CuAl₂ (I4/mcm, no. 140), Na diffusion by exchange with a vacancy, on Al's site, paired with a vacancy of Al by DFT-r2SCAN (remark: not checked against measurements; an upper bound; activation energies built on it missed their lab check) -> migration energy in the (110) plane 1.51 eV, E_m (3D), upper bound 1.65 eV, highest saddle-point energy for solute jumps, relative to the most stable solute–vacancy pair 0.95 eV
3C-SiC, vacancy–O complex (V(C)–O(C)), 3C polytype, charge +1, spin 1/2, about Cs symmetry, nucleus: C with 4 Si at 1.87 to 2.02 Å, 3.42 Å from the atom with the most spin, mean of 2 alike by DFT-HSE06 -> smallest-magnitude principal component of the carbon-13 HFC tensor 35.3 MHz, middle principal component of the carbon-13 HFC tensor (ordered by magnitude) 35.6 MHz, principal ¹³C hyperfine coupling constant of largest magnitude 49.9 MHz, core-polarization contribution to the ¹³C isotropic hyperfine coupling constant -4.66 MHz
gaseous Pb(NMe2)2 by PBE0-D3(BJ) -> central-atom-to-ligand Pb-N distance 2.140 Å, IAO atomic charge at the Pb centre 0.67 e, Bader charge of the central Pb atom 1.01 e
cyclo[C(CHCH)CHCHCHCHCH]* + O* → cyclo[C(CHC)CHCHCHCHCH]* + OH* on Mo(111) by r2SCAN+rVV10//rev-vdW-DF2 (remark: the same calculation in rev-vdW-DF2 missed its lab check) -> barrier height from the separately adsorbed reactants 0.68 eV